[r2SCAN] amorphous multicomponent oxide with In, Ga and Zn cations in a mole ratio of 2:1:2, O atom (bonded to 2 In and 2 Ga at 1.83 to 2.58 Å), quenched, defect-free, sample ID 5 (remark: such values missed their lab check; a learned potential made the glass): ¹⁷O quadrupolar coupling constant C_Q = 4.33 MHz, electric field gradient asymmetry parameter = 0.65